We ran r2SCAN+U on Fe5(PO4)2(P2O7)2 in No. 4 and found that its spacing between the uppermost valence band and the next one of like spin is 0.00 eV and its magnitude of the VBM offset between spin channels is 1.14 eV.
When CrTa2O5N in C2/m is calculated with r2SCAN+U, the spacing between the uppermost valence band and the next one of like spin is 0.24 eV.
When α-manganese(II) orthogermanate is calculated with r2SCAN+U, the spacing between the uppermost valence band and the next one of like spin is 0.00 eV.
We ran r2SCAN+U on BaCrAsO6 in P312 and found that its spacing between the uppermost valence band and the next one of like spin is 0.50 eV.
When Rb2Li2PuTe4 in No. 12 is calculated with r2SCAN+rVV10, the spacing between the uppermost valence band and the next one of like spin is 0.02 eV.
We ran DFT (r2SCAN) on Ba3O2(PO4) in No. 8 and found that its spacing between the uppermost valence band and the next one of like spin is 0.02 eV.
When AgCO3 in No. 15 is calculated with DFT (r2SCAN), the spacing between the uppermost valence band and the next one of like spin is 0.00 eV.
When RbPb2VCl8 in P2/m is calculated with r2SCAN+U+rVV10, the spacing between the uppermost valence band and the next one of like spin is 0.01 eV.
When RaSr3Co4O12 in No. 1 is calculated with r2SCAN+U, the spacing between the uppermost valence band and the next one of like spin is 0.02 eV.
When TlCeP2S7 in No. 14 is calculated with r2SCAN+rVV10, the spacing between the uppermost valence band and the next one of like spin is 0.00 eV and the magnitude of the VBM offset between spin channels is 1.30 eV.
When Ca2NpO5 in No. 15 is calculated with DFT (r2SCAN), the spacing between the uppermost valence band and the next one of like spin is 0.00 eV and the magnitude of the VBM offset between spin channels is 0.59 eV.
We ran r2SCAN+U on Pb2AcFeO6 in No. 146 and found that its spacing between the uppermost valence band and the next one of like spin is 0.07 eV.
When PaAmO4 in No. 123 is calculated with DFT (r2SCAN), the spacing between the uppermost valence band and the next one of like spin is 0.07 eV.
We ran r2SCAN+rVV10 on NaTlReBr6 in P-31c and found that its spacing between the uppermost valence band and the next one of like spin is 0.00 eV.
We ran r2SCAN+U on MgV4O8F4 in P1 and found that its spacing between the uppermost valence band and the next one of like spin is 0.13 eV.
We ran r2SCAN+rVV10 on C10H6Br4Cl2CuN2 in No. 15 and found that its spacing between the uppermost valence band and the next one of like spin is 0.00 eV.